Calculated properties

We ran optB88-vdW//rev-vdW-DF2 on the dissociation of adsorbed WCl<sub>3</sub> into adsorbed WCl<sub>2</sub> and Cl on W(110) (remark: the same calculation in rev-vdW-DF2 missed its lab check; the saddle is mainly another motion than the bond's breaking) and found that its activation energy from the adsorbed reactant is 0.41 eV.
We ran r2SCAN meta-GGA on migration of the Sb interstitial in Ta<sub>2</sub>C (tantalum hemicarbide) in P-3m1 and found that its antimony Bader net charge in the minimum-energy state is -0.98 e, its magnetic moment of the antimony atom in the minimum-energy configuration is 0 Bohr magnetons, its ΔV<sub>rel</sub> (ground state) is 26.7 Å³, its d<sub>min</sub>(Sb-Ta) in the lowest-energy configuration is 2.49 Å and its d<sub>min</sub>(Sb-C) in the lowest-energy configuration is 3.12 Å.